{"compound": "isolated Cs atom on substrate-free 1H-MoTe2 single layer with a through-thickness Te divacancy, one Te atom missing from each face at the same lateral site", "system": "at its adsorption site", "method": "r2SCAN+rVV10", "Bader effective charge of Cs, positive for electron loss [e]": 0.84, "atomic moment of cesium by Hirshfeld analysis [μB]": 0.00, "total spin magnetic moment [μB]": 1, "shortest Cs–Te distance d_min [Å]": 3.95, "shortest Cs–Mo distance d_min [Å]": 4.15}
{"compound": "Si0.5Ge0.5(100), with OH on each dimer's Si and H on its Ge, on alternate sides of the row", "system": "band of the C-H stretch of CH3 bonded to N (one mode per cell) at the reacting site after the step O-H* + Hf(NMe2)4 → O-Hf(NMe2)3* + HNMe2, 1.2 nm² cell", "method": "rev-vdW-DF2", "remark": "one random arrangement of the alloy; the product may have lower forms", "d_avg of the bonds involved in the stretching mode [Å]": 1.110}
{"compound": "bare Ru(0001)", "system": "band of the symmetric Ru-O stretch of O bonded to two Ru (one mode per cell) at the reacting site after the step RuO4 → RuO3* + O*, 1.0 nm² cell", "method": "rev-vdW-DF2", "remark": "the product may have lower forms", "d_avg of the bonds involved in the stretching mode [Å]": 1.879}
{"compound": "Ni3Si (trinickel silicide)", "space_group": "Pm-3m", "system": "interstitial S (S_i), ground-state configuration, S adjacent to 6 Ni and 2 Si, for H2S reacting to give dissolved S and free H2", "method": "RPBE on rescaled r2SCAN geometries", "remark": "not checked against measurements; the small cell strains the interstitial, raising its energy", "solution energy without ZPE correction [eV]": 4.06, "ZPE-corrected solution energy (ZPE from r2SCAN) [eV]": 4.00}
{"compound": "bare Al(111)", "system": "N atom (in C6H18N3Sn; bonded to 2 C and Sn) of reacted Sn(NMe2)4 (split into C6H18N3Sn (on Al) and C2H6N (on Al)), coverage 0.91 per nm²", "method": "r2SCAN ΔSCF on r2SCAN+rVV10 geometries", "remark": "not checked against measurements; other products may be lower; the hole is probably overscreened in this small cell; a charge-transfer final state, so the main line may lie higher", "vacuum-referenced N 1s binding-energy shift (using the adsorbate-free surface work function) relative to N bonded to 2 C and Sn in gaseous Sn(NMe2)4 [eV]": -1.59, "final-state (screening) part of the N 1s shift (relative to N bonded to 2 C and Sn in gaseous Sn(NMe2)4, after adding the adsorbate-free surface's work function) [eV]": -1.90}
{"compound": "gallium zinc oxide (amorphous, 5 Ga per 1 Zn)", "system": "O atom (bonded to 4 Ga; 3.84 Å from the defect) at interstitial H (charge -1; as a hydroxyl; nearest metals Zn at 2.3 Å, Ga at 2.3 Å, Ga at 2.4 Å, Ga at 2.7 Å and Ga at 3.0 Å)", "method": "r2SCAN meta-GGA", "remark": "not checked against measurements; a learned potential made the glass; metals trap two of the electrons; includes a lasting rearrangement of the glass; without the cell's charged background, about 0.2 eV higher per unit of positive charge; with the core hole its sign may differ", "ΔEB(O 1s, initial state) with respect to the pristine-film O average [eV]": -0.26, "initial-state oxygen 1s core-electron binding energy minus that of the same atom without the defect [eV]": -0.03}
{"compound": "interstitial O in amorphous Ga-Zn-O with an Ga/Zn atomic ratio of 1/2", "system": "site whose charge-0 minimum is a peroxide ion, with neighbours Zn (1.96 Å), Ga (1.98 Å) for one O and Ga (1.89 Å), Zn (2.08 Å) for its partner O", "method": "r2SCAN meta-GGA", "remark": "a learned potential made the glass; not checked against measurements, and a related check on crystals missed; a single hole may be bound too weakly; one site in one model", "double acceptor level (-/2-) below Ec [eV]": 1.04, "double acceptor level (-/2-) above Ev [eV]": 0.51}
{"compound": "ordered Mg0.5Zn0.5O", "space_group": "Pmc21", "system": "Na replacing Mg (Na_Mg), ordered phase of the alloy, optimal growth conditions for incorporation, chemical potentials of -1.72 eV (Na) and -4.85 eV (Mg) relative to their elemental references", "method": "r2SCAN with HSE06 band edges + a polaron self-interaction correction", "remark": "the host itself is unstable; the chemical potentials are unsure; not checked against measurements", "E_f(q = 0, EF = E_VBM) [eV]": 1.59}